Simulation summary

Formula & Symmetry & System & Functional & Remark & Result \\
\hline
M'-type TaYO$_{4}$ & - & nitrogen substitutional on oxygen (3-fold site), 6.25% N-doped & DFT (r2SCAN) & - & length of lattice vector a 5.131 Å; unit-cell parameter b 5.492 Å; c 5.321 Å; average distance from the impurity site to its closest neighbour 1.947 Å; per-atom volume change ΔV/V$_{0}$ 0.961 % \\
BiLiSrTe$_{3}$ & P2$_{1}$/m, no. 11 & - & hybrid DFT (HSE06) & - & atomic volume 32.9 Å^3/atom \\
MnYBaS$_{4}$ & P2$_{1}$/m, no. 11 & neutral manganese-on-yttrium antisite, 28-atom cell, μ$_{i}$ = μ$_{i}$(pure element) & r2SCAN+rVV10 & doubtful: it includes the strain energy of another functional's geometry & energy of formation 4.63 eV \\
W$_{4}$NbS$_{8}$Se$_{2}$ & Cm, no. 8 & neutral tungsten-on-selenium antisite (site 1 of 2), 30-atom cell, μ$_{i}$ = μ$_{i}$(pure element) & DFT (r2SCAN) & doubtful: it includes the strain energy of another functional's geometry & energy of formation 5.21 eV \\
FeRu$_{5}$Sc$_{6}$ & Immm, no. 71 & - & hybrid DFT (HSE06) & - & electronic DOS in a window of about ±0.4 eV centered on the Fermi energy 0.433 states/eV per atom; spin polarisation in the vicinity of the Fermi level -5.13 %; largest local spin magnetic moment μ$_{spin}$ 3.061 μ_B \\
Cu$_{2}$BaSe$_{2}$(11$\bar{2}$0) & P$\bar{3}$m1, no. 164 & film thickness 6.3 Å & PBEsol+D3 & doubtful: it includes the strain energy of another functional's geometry & E$_{surf}$ 0.49 J/m2 \\
Au$_{2}$NaKSe$_{2}$ & Amm2, no. 38 & neutral selenium-on-gold antisite, 24-atom host supercell & DFT (r2SCAN) & - & cell spin magnetic moment 1 μ_B; largest local spin magnetic moment μ$_{spin}$ 0.196 μ_B \\
Cd$_{3}$Mg$_{3}$S$_{2}$Se$_{4}$ & Cm, no. 8 & neutral magnesium monovacancy (site 2 of 3), 36-atom host supercell & hybrid DFT (HSE06) & - & calculated maximum bandgap in the neighbourhood of the Fermi energy 1.993 eV; calculated ε(lowest unoccupied) − ε(highest occupied) 0.085 eV; cell spin magnetic moment 2 μ_B; largest local spin magnetic moment μ$_{spin}$ 0.430 μ_B \\